## gamma-CsPbI3(010) surface (Pnma), film 9.8 angstroms in thickness
PBE results
E_vac − E_CBM: 3.0 eV

## Bi2Te3 (R-3m)
PBE+D3 results
remark: doubtful: the gap is so narrow that the bands may be inverted
electron effective mass m*: 0.09 m₀
experiment: electron mass = 0.58 m_e (tetradymite, density-of-states)